At the r²SCAN-D4/SMD//B3LYP-D4 level, aqueous H2SO5 oxidation of the Si-C bond in a Si(OH)3-CH3 cluster representing low-k SiCOH (3 further explicit waters, etchant at 1 mol/L, its parts already together, multistep oxidation) (remark: this method missed its lab check; the change with temperature is unreliable) shows a log10 of the Eyring rate per bond in s⁻¹ (80 °C, 1 mol/L of preassociated etchant) of -3.9 and a log10 of the Eyring rate per bond in s⁻¹ (130 °C, 1 mol/L of preassociated etchant) of -3.2.